1. HCOOH* → HCOO* + H* on acac-precovered Rh(111) (1.3 acac/nm²), 1.57 nm² cell, acac: acetylacetonate: harmonic transition-state theory on r2SCAN+rVV10//rev-vdW-DF2 (remark: the same calculation in rev-vdW-DF2 missed its lab check on clean surfaces' barriers; the slab's lower magnetic state isn't used) log10(k1/s⁻¹), forward step, T = 200 °C 10.1, log10(k1/s⁻¹), forward step, T = 300 °C 10.7, log10(k1/s⁻¹), forward step, T = 400 °C 11.1, log10(k_rev/s⁻¹) at 300 °C, per site at unit coverages 3.6
2. a-GaZnO (Ga:Zn = 2:1), Ga atom (bonded to 4 O; 3.30 Å from the defect) at an O vacancy (charge +2; the missing O was bonded to 3 Ga; nearest metals Ga at 2.7 Å, Ga at 2.7 Å, Ga at 3.3 Å, Zn at 3.3 Å and Ga at 3.3 Å): HSE06 on r2SCAN geometries (remark: such values missed their lab check; a learned potential made the glass) NQCC C_Q for Ga-71 -20.8 MHz
3. clean (010) face of orthorhombic NiSi (Pnma, shortest axis b), B atom (bonded to 3 H, and to Si and 2 Ni of the surface) of intact adsorbed BH3, coverage 0.89 per nm²: RPBE ΔSCF on r2SCAN+rVV10 geometries (remark: its lab check passed, but had no case like this; the thin slab distorts; the surface is metastable, as it has a lower form) B 1s core-level binding energy relative to EF (calibrated against one experimental peak) 189.03 eV
4. surface step Al(acac)(CH3)2* → Al(CH3)2* + acac* on the nickel (111) surface, acac: acetylacetonate: harmonic transition-state theory on RPBE//rev-vdW-DF2 (remark: DFT didn't follow the whole path) log10(k_rev/s⁻¹) at 300 °C, per site at unit coverages 11.0, log10 of the reaction probability per gas-surface collision at 300 °C -24.0
5. ferroelectric LiTaO3, phosphorus at the tantalum position: HSE06 (remark: the host's gap is unsure) ε(2+/0) − Ev 1.88 eV, Ec − ε(2+/0) 3.54 eV, ε(0/2-) − Ev 4.42 eV, Ec − ε(0/2-) 1.01 eV
6. unsupported (001) nanosheet comprising 6 cationic layers of orthorhombic Pca21-ZrO2, polar axis c, 1×2 cell, with 3 × (F⁻ added on the positive face and O replaced by F on the negative face) per 53 Å² cell: r2SCAN+rVV10 (remark: not checked against measurements; includes the effect of the field from its faces' net charge; it may have no barrier to the lower form; only metastable) ΔE above the lowest-energy configuration found for the same film 6 meV per cation
7. ordered Mg0.75Cd0.25Te in P-43m, ruthenium at the magnesium position, an ordered alloy: HSE06 E_ZPL (hole capture, initial charge -1) 1.72 eV, relaxation energy for hole capture in charge state -1 0.17 eV, vertical emission energy for radiative hole capture by the -1 state 1.55 eV, luminescence band width at room temperature for capture of a hole by the defect with charge -1 0.22 eV
8. hexagonal La2O3, oxygen monovacancy neighboring hafnium at the lanthanum position, charge -2, spin 3/2, on the O site with 4 La at a mean 2.39 Å, about C3v symmetry, nucleus: O with 5 La at 2.42 to 2.80 Å, 5.28 Å from the atom with the most spin, mean of 3 alike: HSE06 (remark: the ground state is unsure) isotropic ¹⁷O HFCC 1.03 MHz, uniaxial hyperfine constant b of the oxygen-17 nucleus (A∥ = a + 2b) 0.15 MHz, eQV_zz/h at the ¹⁷O nucleus 1.09 MHz, quadrupole asymmetry parameter 0.17, Voronoi atomic spin population ρ -0.005 electrons, site-projected net spin of p character (PAW sphere) -0.003 electrons
9. alpha-Al2O3 in R-3c, gold at the aluminum position, charge +1, spin 1/2, about C1 symmetry, nucleus: Al with 6 O at 1.82 to 2.02 Å, 2.86 Å from the atom with the most spin: PBEsol on HSE06 geometries (remark: the isotropic part lacks core polarization) a_iso(²⁷Al) -6.16 MHz, ²⁷Al anisotropic hyperfine constant b (A∥ = a + 2b) 0.45 MHz
10. reaction Al(CH3CH(CH2)CH3)(CH3O)* → Al(CH3CH(CH2)CH3)* + CH3O* on Al-terminated D023-ZrAl3(110): rev-vdW-DF2 breaking Al-O bond distance at the TS 2.13 Å, transition-state imaginary-mode wavenumber with immobile slab atoms, sign dropped 72 1/cm, net charge on the adsorbate at the saddle point (Bader partitioning) -0.77 e, ZPE difference between transition state and initial state -0.02 eV
11. reaction Hf(N(CH3)2)4(g) + SiH2Cl2(g) → Hf(N(CH3)2)3(SiHCl2)(g) + HN(CH3)2(g): ωB97M-V//ωB97X-D3(BJ) κ_Eckart (highest TS, 100 °C) 1.3, κ_Eckart (highest TS, 200 °C) 1.2, κ_Eckart (highest TS, 300 °C) 1.1, κ_Eckart (highest TS, 400 °C) 1.1
12. cyclo[CCCH2CH2CCCH2CH2]* → cyclo[CCCH2CH2CCCH2CH]* + H* on Ir(100): rev-vdW-DF2 (remark: this method missed its lab check) Ea from the adsorbed reactant 0.83 eV
13. wurtzite AlN in P63mc, Au on Al's site, net spin 3 μB at charge +1 and 2 μB at charge 0: r2SCAN mass-weighted atomic displacement between the relaxed +1 and 0 charge states 2.02 amu^½ Å, maximum ionic displacement between the +1 and 0 charge states 0.12 Å
14. 4H-SiC, titanium at the silicon position neighboring chlorine at the carbon position, 4H polytype, charge 0, spin 1/2, on the quasi-cubic site of C and the quasi-cubic site of Si, about Cs symmetry, nucleus: Si with 3 C at 1.82 to 1.84 Å and 1 Cl at 2.24 Å, 3.84 Å from the atom with the most spin, mean of 2 alike: PBEsol on HSE06 geometries (remark: the ground state is unsure) Voronoi atomic spin population ρ 0.017 electrons
15. ZnInGaO4 in R3m, titanium at the gallium position, ordered model, charge +1, no free-carrier scattering, 1e20 defects/cm³: r2SCAN + T-matrix and Boltzmann transport (remark: this method missed its lab check on dopants that give free carriers; the real, disordered material conducts heat much less well) mean phonon-defect scattering rate τ⁻¹ at 1.5 THz from the mass perturbation VM alone 0.052 ns⁻¹
16. zinc-blende ZnS in F-43m, sodium at the zinc position neighboring sodium at the zinc position, charge 0, atom: Na with 6 S at 2.59 to 3.24 Å and 3 Zn at 2.90 to 3.00 Å, part of the defect: r2SCAN ΔSCF (remark: such values missed their lab check, which had only other elements) ΔEB(Na 1s) relative to Na_Zn (q = -1) 1.57 eV, initial-state contribution to the Na 1s core-level shift relative to substitutional Na on the Zn site in charge state -1 1.56 eV, final-state screening term in ΔEB(Na 1s) relative to Na_Zn(q = -1) 0.01 eV
17. near-interfacial Ge_i defect in a heterostructure of HfO2/SiO2 on Si0.75Ge0.25(001) epitaxially strained to Si, 0.9 Å into the Si0.75Ge0.25 from interface 4, the lower (001) face of Si0.75Ge0.25 against SiO2, bonded to 3 O at charge +2, bonded to 2 Si at charge -1, Fermi level at the VBM of Si0.75Ge0.25, against Ge: r2SCAN (remark: one site in one model; its depth differs with its charge; not checked against measurements) E^f (q = +2) 3.25 eV
18. Ge(111), with one H on each top Ge atom, etch step (*Ge)SiHCl2 + HCl(g) → *GeH + SiHCl3(g) (HCl breaking the last Si-Ge back bond), 1.25 nm² cell: r2SCAN+rVV10 (remark: its k-points omit Γ, so the gap may be too wide) bottom of the slab's unoccupied states relative to vacuum at the end of the step, with any evolved gas removed -3.20 eV
19. the reaction Co(tmeda)Cl2(g) + 5/3 Al(N(CH3)2)3(g) → CoAl(s) + 2/3 AlCl3(g) + 5 CH3NCH2(g) + 3/2 C2H4(g) + 2 HCN(g) + 9/2 H2(g) + CH4(g), tmeda: tetramethylethylenediamine: RPBE//rev-vdW-DF2 (remark: this method missed its lab check, putting depositions too far uphill) reaction energy without zero-point or thermal corrections 6.17 eV, reaction free energy at 200 °C with each gas at 1 bar -4.19 eV, reaction free energy at 300 °C with each gas at 1 bar -5.98 eV, reaction free energy at 400 °C with each gas at 1 bar -7.77 eV
20. α-cristobalite SiO2(101) with 4.9 Cl per nm², etch step (*O)3SiCl + HF(g) + HF(g) → (*O)2SiClF + *OH + HF(g) (HF breaking the Si-O back bond, with a second HF as the proton's relay), 1.63 nm² cell: rev-vdW-DF2//r2SCAN+rVV10 (remark: not checked against measurements; a better way to the gas may need less) desorption energy E_des of the volatile product 0.16 eV
21. V_O defect in the interface region of Si2N2O on Si(001), 4.0 Å into the amorphous Si2N2O from interface 1, at a site bonded to 2 Si, Fermi level at the VBM of Si, against O2 molecules: HSE06 (remark: one site in one model; not checked against measurements) E^f (q = +2) 6.44 eV, E^f (q = +1) 6.72 eV, E^f (q = 0) 5.52 eV
22. a-GaZnO (Ga:Zn = 1:2), O atom (neighbours Zn at 1.91 Å (which has 4 O), Zn at 1.96 Å (5 O), Zn at 1.99 Å (5 O), Zn at 2.00 Å (5 O)), defect-free, quenched sample 3, 1 eV broadening, energy scale calibrated to ZnO's measured peak: r2SCAN with half a core hole (remark: not checked against measurements; a learned potential made the glass) oxygen K-edge photoabsorption cross section at peak 1 of 3 1.19 Mb, O K-edge absorption cross section at the 2nd of 3 peaks 0.57 Mb, O K-edge absorption cross section at the 3rd of 3 peaks 0.66 Mb
23. TaBr adsorbate on Al-terminated Al3Ta(110) bearing 2.9 I atoms nm⁻², 1.4 nm² cell: RPBE//rev-vdW-DF2 (remark: the same calculation in rev-vdW-DF2 missed its lab check on clean surfaces; an adsorbed state may be short-lived) reaction energy of formation from solid tantalum, gaseous HBr and gaseous H2 -0.45 eV, ΔE_ads relative to the clean surface (positive = weaker adsorption) -0.20 eV
24. NiAl in Pm-3m, Os on Al's site: optB86b-vdW on r2SCAN geometries (remark: not checked against measurements) solution energy of Os relative to bulk Os and bulk Al 2.53 eV
25. the gas-phase dissociative ionization e⁻ + CoCp(CO)(thf) → CoCp(CO) + THF⁺ + 2 e⁻, thf: tetrahydrofuran: ωB97M-V//ωB97X-D3(BJ) (remark: not checked against measurements; a ground state's spin is unsure) reaction threshold energy from thermochemistry at 0 K 9.72 eV
26. P_In near the Al2O3/In-terminated InP(001) interface, 3.0 Å into the InP from interface 1, the upper cation-terminated (001) face of InP against Al2O3, at a site bonded to 4 P: TASK (remark: one site in one model; shallow levels aren't counted; includes a wider rearrangement of the stack) stable charge state at the VBM of InP 2 e, most stable defect charge when the Fermi energy is at the bottom of the InP conduction band 0.00 e
27. short-circuited W(110)/Hf0.5Zr0.5O2(001)/W(110) capacitor with a polar Pca2_1 film, 8 cation planes thick, ordered alloy, bcc W strained to fit the film, single domain, polarization counted from cubic fluorite, with Sn in place of all the outermost cations at its top interface, polarized toward the top interface: PBEsol with a finer k-mesh on r2SCAN+rVV10 geometries (remark: the same calculation in HSE06 missed its lab check; an interface reacted) electron barrier Φe at the interface with negative bound polarization charge 1.54 eV, electron barrier height for polarization directed toward the interface 2.18 eV, hole barrier Φh at the interface with negative bound polarization charge 2.57 eV, hole injection barrier at the electrode to which the polarization points 1.94 eV
28. CuZn in Pm-3m, cleavage fracture on (111) planes, cut between atomic planes 0.84 Å apart, with Zn outermost on one side and Cu on the other: r2SCAN rigid decohesion energy at an opening of 0.15 Å 0.101 J/m^2, rigid decohesion energy at an opening of 0.3 Å 0.313 J/m^2, rigid decohesion energy at an opening of 0.45 Å 0.583 J/m^2, rigid decohesion energy at an opening of 0.6 Å 0.873 J/m^2, rigid decohesion energy at an opening of 0.8 Å 1.258 J/m^2, rigid decohesion energy at an opening of 1.05 Å 1.709 J/m^2
29. monoclinic Ga2O3, iron at the gallium position neighboring fluorine at the oxygen position, charge +1, spin 5/2, on the O site with 3 Ga at a mean 1.91 Å and the Ga site with 6 O at a mean 2.00 Å, about C1 symmetry, nucleus: Ga with 4 O at 1.83 to 1.86 Å, 3.35 Å from the atom with the most spin: HSE06 ⁶⁹Ga nuclear quadrupole coupling eQV_zz/h 15.5 MHz, quadrupole asymmetry parameter 0.68, Voronoi atomic spin population ρ 0.007 electrons, s-orbital spin population in the atom's PAW sphere 0.002 electrons, site-projected net spin of p character (PAW sphere) 0.004 electrons, d-projected spin magnetization within the atom's PAW sphere 0.003 electrons
30. non-crystalline In–Ga–Zn oxide with [In]:[Ga]:[Zn] = 3:1:1, O atom (neighbours Ga at 1.88 Å (which has 4 O), Zn at 2.14 Å (4 O), In at 2.14 Å (5 O), In at 2.18 Å (6 O); 2.6 Å from the defect) at an O vacancy (charge 0; the missing O was bonded to 2 In and 2 Zn; nearest metals Zn at 1.4 Å, Zn at 1.5 Å, In at 2.4 Å, In at 2.6 Å and Zn at 3.6 Å): LAK on r2SCAN geometries (remark: such values missed their lab check; a learned potential made the glass) ¹⁷O C_Q 2.98 MHz, η (EFG) 0.70
31. non-crystalline In–Ga–Zn oxide with [In]:[Ga]:[Zn] = 1:3:6, O atom (bonded to 1 Ga and 2 Zn; 3.31 Å from the defect) at interstitial H (charge -1; as a hydroxyl; nearest metals Zn at 2.4 Å, Ga at 2.4 Å, Zn at 2.5 Å, Zn at 2.6 Å and Ga at 2.6 Å): r2SCAN (remark: such values missed their lab check; a learned potential made the glass; metals trap two of the electrons, and in HSE06 such forms are almost never as stable as charge +1; includes a lasting rearrangement of the glass) ¹⁷O C_Q 4.12 MHz, η (EFG) 0.24
32. β-Si3N4(0001) surface with 6.0 OH groups and 6.0 NH groups per nm², etch step (*N)SiF3 + HF(g) + H2O(g) → *NH + H2O(g) + SiF4(g) (HF breaking the last Si-N back bond, with H2O as the proton's relay; once the site has reacted with 2 HF), 1.50 nm² cell: HSE06-D3(BJ)//r2SCAN+rVV10 (remark: not checked against measurements; the adsorbed state has already changed a bond; the reference surface relaxed to a lower form; the surface is metastable, as it has a lower form) total adsorption energy of the two co-adsorbed reactants (negative for exothermic adsorption) -1.19 eV